- Ti5Si3 in P6_3/mcm, vacancy-assisted Nb migration, occupying the Ti lattice site, associated with a missing Ti atom: r2SCAN transition-state niobium magnetic moment 0 μB, relaxation volume at the saddle point 5.5 Å^3, closest Nb-Ti contact in the saddle-point configuration 2.57 Å, closest Nb-Si contact in the saddle-point configuration 2.63 Å